formula  symmetry  observed  theory  result
AgZnPO₄ (silver zinc phosphate)  I4̄, tetragonal  -  DFT-PBEsol  density 4.72 g/cm³
MoPtAl  F4̄3m, cubic  -  DFT-r2SCAN  density 9.92 g/cm³; energy above competing phases 488 meV/atom; cohesive energy 5.22 eV/atom; states at Fermi level 0.59 per eV per atom
Mg₃ScAl₅Si₃N₁₂  P1, triclinic  -  DFT-r2SCAN  density 3.24 g/cm³; cohesive energy 5.62 eV/atom
Li3AsI  P63/mmc  -  r²SCAN+rVV10  density 3.02 g/cm³; energy above competing phases 252 meV/atom; cohesive energy 2.61 eV/atom; states at Fermi level 0.00 per eV per atom
ICl (iodine monochloride)  Cmcm, orthorhombic  ICl (P21/c): density = 3.86 g/cm³ (293 K, approximate)  r²SCAN+rVV10  density 4.00 g/cm³; cohesive energy 1.61 eV/atom
Pt₃SiH₃  P3̄m1, trigonal  -  DFT-PBEsol  density 14.48 g/cm³; states at Fermi level 0.53 per eV per atom
Tl₂MnVCl₆  Fm3̄m, cubic  -  r²SCAN+rVV10  density 5.00 g/cm³; cohesive energy 3.62 eV/atom
YRhSn  P6̄2m, hexagonal  -  DFT-r2SCAN  density 8.21 g/cm³; energy above competing phases -52 meV/atom; cohesive energy 5.23 eV/atom; states at Fermi level 0.59 per eV per atom
Li₃Cu₂S₃  R3̄m, rhombohedral  -  r²SCAN+rVV10  density 3.40 g/cm³; energy above competing phases 26 meV/atom; cohesive energy 3.73 eV/atom; states at Fermi level 0.37 per eV per atom
Ba₂PdTl  P3̄m1, trigonal  -  DFT-r2SCAN  density 6.58 g/cm³; cohesive energy 3.03 eV/atom; states at Fermi level 0.84 per eV per atom
CsCl-type LuCd  -  -  DFT-r2SCAN  density 9.87 g/cm³; energy above competing phases -104 meV/atom; cohesive energy 3.02 eV/atom; states at Fermi level 0.60 per eV per atom
LiYMgBr₆  P312, trigonal  -  r²SCAN+rVV10  density 3.93 g/cm³; energy above competing phases 0 meV/atom; cohesive energy 3.76 eV/atom
AlTi₄N₃  P6̄m2, hexagonal  AlTi4N3 (413 MAX phase, P63/mmc): density = 4.7 g/cm³  DFT-r2SCAN  density 4.76 g/cm³; energy above competing phases 33 meV/atom; states at Fermi level 0.16 per eV per atom
KAlMo₂O₈ (potassium aluminum molybdate)  P3̄m1, trigonal  density = 3.42 g/cm³ (directly measured density)  DFT-r2SCAN  density 3.42 g/cm³; energy above competing phases -15 meV/atom; cohesive energy 5.64 eV/atom
Pa3Co3Sb4  I-43d  -  DFT-r2SCAN  density 11.14 g/cm³; energy above competing phases -181 meV/atom; cohesive energy 5.02 eV/atom
Pb₂YSbO₆  R3, rhombohedral  -  DFT-r2SCAN  density 8.21 g/cm³; energy above competing phases 19 meV/atom; cohesive energy 5.00 eV/atom